DFT results

## BaAg2SiO3Se (space group Cmm2), +2% biaxial strain in the (100) plane
HSE06 results
distance from Ba to its farthest first-shell neighbor: 2.860 Å
strain perpendicular to the (100) plane: -1.581 %

## BaSr₂Hg₄ (space group Immm, No. 71), biaxially strained by -1.5% in the (001) plane
r2SCAN results
distance from Ba to its farthest first-shell neighbor: 3.865 Å
strain perpendicular to the (001) plane: 1.492 %

## BaLaZnNbO6 (space group P1), -2% uniaxial strain along [001]
PBEsol results
distance from Ba to its farthest first-shell neighbor: 3.157 Å
mean lateral strain ε_lat: 0.732 %

## Ba3Ga4Ge2 (space group C2/m), -0.75% biaxial strain in the (001) plane
r2SCAN results
remark: doubtful
distance from Ba to its farthest first-shell neighbor: 3.617 Å

## BaCaPb (space group Pnma, No. 62), 1 GPa
r2SCAN results
distance from Ba to its farthest first-shell neighbor: 4.617 Å
(V − V0)/V0: -3.275 %

## orthorhombic BaSi2 (space group Pnma), at 2 GPa
r2SCAN results
distance from Ba to its farthest first-shell neighbor: 3.733 Å
(V − V0)/V0: -5.143 %

## Ba₄NiAgO₈ (space group Cmmm, No. 65), uniaxial strain ε = +1% along [100]
r2SCAN results
distance from Ba to its farthest first-shell neighbor: 2.914 Å
mean lateral strain ε_lat: -0.267 %

## BaPdF5 (space group Immm), +1% biaxial strain in the (001) plane
r2SCAN results
distance from Ba to its farthest first-shell neighbor: 2.633 Å
strain perpendicular to the (001) plane: -0.132 %